Calculated properties

formula & symmetry & case & functional & remark & result \\
\hline
gaseous Ta(OEt)4⁺ & - & cation of: tetraethoxotantalum & ωB97M-V//ωB97X-D3(BJ) & - & multiplicity of the electronic ground state 1 \\
bare TiN(100) versus amorphous Si3N4 with 4.3 NH2 and 4.3 NH per nm² & - & initial uptake of bis(ethylcyclopentadienyl)ruthenium after the inhibitor bis(dimethylamino)dimethylsilane (100 Pa; a full layer wherever it stays), precursor at 10 Pa & transition-state theory on optB88-vdW//r2SCAN+rVV10 (no better than guessing on published processes) & r2SCAN+rVV10 missed its lab check on sticking probabilities; first steps on ideal surfaces, not a film's selectivity; one patch of a glass that a learned potential made; the limits are for a further step that takes 1 s or no time; the slab has a lower form; this approach missed its lab check on selectivity; uptake on Si3N4 is rough; uptake on TiN(100) is rough & lower-bound log₁₀ uptake-rate ratio, TiN(100)/Si$_{3}$N$_{4}$, at 350 °C 9.8; log10 of the TiN(100)/Si$_{3}$N$_{4}$ uptake rate ratio, upper limit, at 350 °C 11.8 \\
surface reaction CH$_{2}$OH_ads → CH$_{2}$_ads + OH_ads at the N/Ti-terminated (100) surface of TiN & - & - & r2SCAN+rVV10//rev-vdW-DF2 & the same calculation in rev-vdW-DF2 missed its lab check & E$_{a}$ from the adsorbed reactant 0.72 eV \\
hydrogenated a-Si containing 10 atomic percent hydrogen (represented by H$_{12}$Si$_{108}$) & - & reaction Si-H + H2O → Si-OH + H2 of one molecule with one Si-H bond, at one 1.5 Å bond picked as typical, with the attacked Si bonded to 2 H and 2 Si, and the leaving H to 1 Si, in the product & r2SCAN+rVV10 & a learned potential made the glass & Si–O distance (attacked atom to the molecule's O) 1.66 Å \\
antipolar Pbca phase of ZrO$_{2}$ with 3.12% of the cations replaced by Al, another 3.12% by Y and 1.56% of the O atoms removed for charge compensation & - & stress-free, one quasi-random Zr30AlYO63 cell & HSE06 on r2SCAN+rVV10 geometries & not checked against measurements & theoretical E$_{gap}$ (counting any defect levels) 5.36 eV \\
Mo(110) slab with a p(2×1) array of O adatoms in threefold-coordinated hollows (½ monolayer) & - & O atom (bonded to C, and to Mo of the surface) of intact adsorbed tricarbonyl(1,3-cyclohexadiene)ruthenium, coverage 0.89 per nm² & r2SCAN on r2SCAN+rVV10 geometries & at best metastable, as a reacted form is lower & Bader effective charge of oxygen in the ground state -1.15 e; atoms-in-molecules (AIM) charge on O with the core vacancy present and its charge counted -0.77 e; number of electrons gained by the adsorbate on core-hole formation from Bader analysis, which overestimates the charge transfer 0.86 \\
reactant-side complex on the gas-phase pathway from Al(CH$_{3}$)$_{3}$ + cyclo[OSiH$_{2}$OSiH$_{2}$] to Al(OSiH$_{2}$OSiH$_{2}$CH$_{3}$)(CH$_{3}$)$_{2}$ & - & singlet; second reactant: a molecular model of a siloxane ring of two Si; surface modeled: silica & ωB97X-D3(BJ) & - & Si–C separation for the bond created by the reaction 3.15 Å; MBO of the Si–C bond that forms in the reaction 0.07 \\
amorphous In-Zn oxide (In:Zn = 1:2) & - & Zn atom (bonded to 4 O; 2.98 Å from the defect) (the higher in coupling of 2 such) at an O vacancy (charge 0; the missing O was bonded to 2 In and 2 Zn; nearest metals In at 1.5 Å, Zn at 1.9 Å, In at 2.6 Å, Zn at 3.0 Å and Zn at 3.0 Å) & HSE06 on r2SCAN geometries & such values missed their lab check; a learned potential made the glass; the sign means little, as η is near 1 & electric quadrupole interaction constant C_Q(⁶⁷Zn) -26.7 MHz \\
non-crystalline SiO$_{2}$ & - & one HF molecule & transition-state theory on r2SCAN on r2SCAN+rVV10 geometries & not checked against measurements; a learned potential made the glass; uncertain by an order of magnitude or more; a real film may be far more permeable; in some cells a lower path may be missing, or one of the path's saddles is unconfirmed, so the barrier may be too low & log₁₀[P/(mol m⁻¹ s⁻¹ Pa⁻¹)] for the dilute gas at 200 °C, 5-cell median -16.9; log₁₀[P/(mol m⁻¹ s⁻¹ Pa⁻¹)] for the dilute gas at 400 °C, 5-cell median -16.3; log₁₀[P/(mol m⁻¹ s⁻¹ Pa⁻¹)] for the dilute gas at 900 °C, 5-cell median -15.5 \\
gaseous IF6 & - & name: iodine hexafluoride & CCSD(T)//ωB97X-D3(BJ) & not checked against measurements & vertical ionization energy 10.69 eV; adiabatic ionisation energy 9.93 eV; electron affinity at the fixed neutral geometry 4.07 eV; adiabatic electron affinity 5.20 eV; vertical photodetachment energy of the anion 5.99 eV \\
interstitial oxygen in amorphous indium zinc oxide (In:Zn = 1:3) & - & at a site where it rests at charge 0 as a peroxide ion, with O bonded to Zn at 1.95 Å, In at 2.21 Å, and O bonded to Zn at 1.95 Å, Zn at 2.06 Å & r2SCAN meta-GGA & a learned potential made the glass; not checked against measurements, and a related check on crystals missed; a single hole may be bound too weakly; one site in one model; includes a lasting rearrangement of the glass & effective correlation energy U_eff -0.81 eV \\
clean monoclinic HfO$_{2}$($\bar{1}$11) surface & - & C atom (bonded to H, 2 C and Hf; one of 5 alike) of intact adsorbed HfCp(NMe2)3, coverage 0.76 per nm² & PBEsol ΔSCF on r2SCAN+rVV10 geometries & its lab check passed, but had no case like this & BE(C 1s) relative to E$_{vac}$ of the surface prior to adsorption (single-line experimental calibration) 289.82 eV \\
NH$_{3}$* → NH$_{2}$* + H* on Rh(111) precovered with 6.0 NH/nm² & - & 1.01 nm² cell & harmonic transition-state theory on r2SCAN+rVV10//rev-vdW-DF2 & the same calculation in rev-vdW-DF2 missed its lab check on clean surfaces' barriers; the slab's lower magnetic state isn't used & log10 of the forward rate coefficient in s⁻¹ at 200 °C 1.2; log10 of the forward rate coefficient in s⁻¹ at 300 °C 3.2; log10 of the forward rate coefficient in s⁻¹ at 400 °C 4.7; log10 of the reverse reaction rate per site in s⁻¹ at unit coverages and 300 °C 4.5; log10 of the reactive sticking coefficient at 300 °C, neglecting site blocking by the layer -5.6 \\
gas-phase reaction Si(CH3)3(N(CH3)2) + cyclo[OSiH2OSiH2OSiH2] → Si(CH3)3(OSiH2OSiH2OSiH2N(CH3)2) & - & second reactant: a molecular model of a siloxane ring of three Si; surface modeled: silica & ωB97M-V//ωB97X-D3(BJ) & - & Eckart-barrier tunneling enhancement factor at the highest saddle point at 100 °C 1; Eckart-barrier tunneling enhancement factor at the highest saddle point at 200 °C 1; Eckart-barrier tunneling enhancement factor at the highest saddle point at 300 °C 1; Eckart-barrier tunneling enhancement factor at the highest saddle point at 400 °C 1 \\
surface reaction CH$_{3}$CH$_{2}$CH* → CH$_{3}$CH$_{2}$C* + H* on the Al-terminated γ-TiAl(110) surface & - & - & optB88-vdW//rev-vdW-DF2 & the same calculation in rev-vdW-DF2 missed its lab check & E$_{a}$ from the adsorbed reactant 0.45 eV \\
amorphous mixed oxide of indium, gallium and zinc in the atomic proportions 1:1:4 & - & O atom (bonded to 1 In and 3 Zn; 3.64 Å from the defect) at interstitial H (charge +1; as a hydroxyl; nearest metals Zn at 2.3 Å, Ga at 2.4 Å, Ga at 2.7 Å, Zn at 2.8 Å and Zn at 3.2 Å) & HSE06 on r2SCAN geometries & such values missed their lab check; a learned potential made the glass; includes a lasting rearrangement of the glass & C_Q(¹⁷O) 2.17 MHz \\
gallium(III) nitride & - & Sb substitutional on Ga, in its lowest form at each charge & HSEsol & not checked against measurements & Ω$_{rel}$ for q = +2 with E$_{F}$ at the valence-band maximum 7.2 Å³; Ω$_{rel}$ for q = +2 with E$_{F}$ at the conduction-band minimum 19.0 Å³; strain derivative of the defect formation energy, dE_f/dε, for biaxial tension in the (001) plane, q = +2, E$_{F}$ at the VBM -210 meV/%; strain coefficient of the formation energy for uniaxial stress along [100], tension positive, charge state q = +2, E$_{F}$ = VBM -70 meV/% \\
decomposition of surface-bound CH$_{3}$CHC(O)CHC to surface-bound CH$_{2}$CHC(O)CHC and hydrogen adatom on Ru(0001) & - & - & harmonic transition-state theory on r2SCAN+rVV10//rev-vdW-DF2 & the same calculation in rev-vdW-DF2 missed its lab check on barriers & log10 of the forward rate coefficient in s⁻¹ at 200 °C 9.8; log10 of the forward rate coefficient in s⁻¹ at 300 °C 10.3; log10 of the forward rate coefficient in s⁻¹ at 400 °C 10.7; log10 of the reverse reaction rate per site in s⁻¹ at unit coverages and 300 °C 4.7 \\
hydrogen interstitial (H_i) in a-In-Ga-Zn-O with In:Ga:Zn = 4:1:1 & - & - & HSE06 hybrid DFT & a learned potential made the glass; not checked against measurements & σ(E$_{m}$,min) over sites, proton hop to another O, q = +1 0.20 eV \\
unmodified copper (111) & - & ordered monolayer of the thiol C12H23F3S (R-SH → RS* + ½ H2, R = 12,12,12-trifluorododecyl), 3.04 molecules per nm², 1 per cell & r2SCAN+rVV10 on rev-vdW-DF2 geometries & not checked against measurements & φ (uncoated substrate) 4.94 eV \\
tantalum disilicide & P6$_{2}$22 & Mo substituting for Ta at the (0001) stacking fault, with a shift of 1/6[2-1-10] & PBEsol on r2SCAN geometries & not checked against measurements & segregation energy at the site closest to the fault plane (negative = bound) 0.028 eV; minimum segregation energy among sites near the fault, negative if attractive -0.049 eV \\
amorphous InGaZnO$_{4}$ (a-InGaZnO$_{4}$) & - & Zn atom (bonded to 4 O; 4.00 Å from the defect) at interstitial H (charge +1; as a hydroxyl; nearest metals Ga at 2.4 Å, In at 2.5 Å, In at 2.7 Å, In at 2.9 Å and In at 3.0 Å) & r2SCAN meta-GGA & such values missed their lab check; a learned potential made the glass & electric quadrupole interaction constant C_Q(⁶⁷Zn) -26.5 MHz; electric field gradient asymmetry parameter 0.26 \\
Si vacancy near the interface of SiO2 on Si(001) under 1.5% biaxial compression & - & 2.1 Å into the Si from interface 1, at a site bonded to 4 Si & HSE06 hybrid DFT & one site in one model; this method missed its lab check & vertical transition level relative to the Si valence band maximum, q = -1 → -2 1.22 eV; energy gained by relaxing the defect in charge state -2 from the geometry of charge state -1 0.28 eV; vertical transition level relative to the Si valence band maximum, q = -2 → -1 0.64 eV; energy gained by relaxing the defect in charge state -1 from the geometry of charge state -2 0.31 eV; 1D configuration coordinate offset ΔQ, charge states -1/-2 2.7 amu^½ Å \\
bare C54-phase TiSi$_{2}$(001) & - & C atom (bonded to H and 2 C, and to Ti of the surface; one of 2 alike) of intact adsorbed thiophene, coverage 0.64 per nm² & PBEsol ΔSCF on r2SCAN+rVV10 geometries & its lab check passed, but had no case like this; the thin slab distorts; the surface is metastable, as it has a lower form & binding energy of the C 1s photoemission line (zero at the Fermi level, calibrated using one measured line) 284.39 eV \\
reaction SiCH3* → CH3* + Si* on Si-terminated CoSi2(111) precovered with 16.1 Si per nm² & - & 1.12 nm² cell & rev-vdW-DF2 & not checked against measurements & reaction energy with each species adsorbed separately -0.30 eV \\
near-interface Si dangling-bond defect (two Ge neighbors, one O neighbor) in HfO$_{2}$/SiO$_{2}$/strained Si$_{0.75}$Ge$_{0.25}$(001) (lattice-matched in plane to Si) & - & 0.4 Å into the Si0.75Ge0.25 from interface 4, the lower (001) face of Si0.75Ge0.25 against SiO2, total charge -1, reaction: Si-H → bare Si + H in a nearby bond & HSE06 hybrid DFT & one path at one site in one model; the bonds that change differ from those named; this method missed its lab check & E$_{TS}$ − E$_{FS}$ 0.65 eV \\
diamond cubic Si & Fd-3m & N on Si's site next to Pt on Si's site, charge 0, spin 1/2, about C1 symmetry, nucleus: Si with 4 Si at 2.35 to 2.37 Å, 5.96 Å from the atom with the most spin & HSE06 hybrid DFT & this charge is never the stable one; the isotropic part lacks core polarization & smallest-magnitude principal value of the ²⁹Si hyperfine tensor -20.2 MHz; intermediate-magnitude principal value of the ²⁹Si hyperfine tensor -20.7 MHz; largest-magnitude principal value of the ²⁹Si hyperfine tensor -30.4 MHz \\
Si(NH$_{2}$)$_{3}$-NH$_{2}$ + H$_{3}$O⁺ acid hydrolysis reaction in water (Si–N cleavage, silicon nitride cluster model) & - & 3 further explicit waters, etchant at 1 mol/L, associative path & ωB97M-V/C-PCM//B3LYP-D4 & this method missed its lab check; the change with temperature is unreliable; ωB97M-V's Si-N barriers are far below those from measured etch rates & common logarithm of the transition-state theory (TST) rate per bond per second in 1 molar etchant at 80 °C 7.8; common logarithm of the transition-state theory (TST) rate per bond per second in 1 molar etchant at 160 °C 9.0 \\
substitutional hydrogen at the oxygen site in a monoclinic HfO$_{2}$(010) capacitor with two Mo(110) electrodes and 5.6 extra oxygen atoms per nm² & - & 1.8 Å from the electrode's outer plane at interface 1, at a site bonded to 2 Hf + 1 Mo, 9.4×10¹³ per cm² & LAK & one site in one model; only its sign was checked against measurements & electron injection barrier shift (positive = EWF increase) -0.09 eV \\
gaseous Si(NH2)(OMe)3 & - & name: aminotrimethoxysilane & binary-encounter-Bethe (BEB) theory on Hartree-Fock orbitals with an ωB97M-V threshold & not checked against measurements & electron-impact total ionization cross section (TICS) at 10 eV 0.0141 Å²; electron-impact total ionization cross section (TICS) at 12 eV 0.241 Å²; electron-impact total ionization cross section (TICS) at 15 eV 1.40 Å²; electron-impact total ionization cross section (TICS) at 20 eV 4.49 Å²; electron-impact total ionization cross section (TICS) at 30 eV 10.2 Å²; electron-impact total ionization cross section (TICS) at 50 eV 15.5 Å² \\
breakdown of Al(CH$_{3}$)$_{3}$ already adsorbed on nickel (111) into Al(CH$_{3}$)$_{2}$* and CH$_{3}$* & - & - & r2SCAN+rVV10//rev-vdW-DF2 & the same calculation in rev-vdW-DF2 missed its lab check; it probably has a faster way to split; no saddle, as the path falls straight to the products; the top lies below the separated reactants or products & energy of the highest point on the proposed path relative to the adsorbed reactant -0.07 eV; highest energy on the proposed pathway, relative to the vapour-phase reactant -1.79 eV \\
gaseous (benzene)(1,3-cyclohexadiene)ruthenium (Ru(C6H6)(chd)) & - & Ru atom (bonded to 10 C), isolated molecule & HSE06 ΔSCF on r2SCAN+rVV10 geometries & its lab check passed, but lacked some of these elements; less sure for a transition metal in a compound & core-level Ru 3d5/2 binding-energy shift (relative to Ru bonded to 10 C in gaseous RuCp2) -0.50 eV \\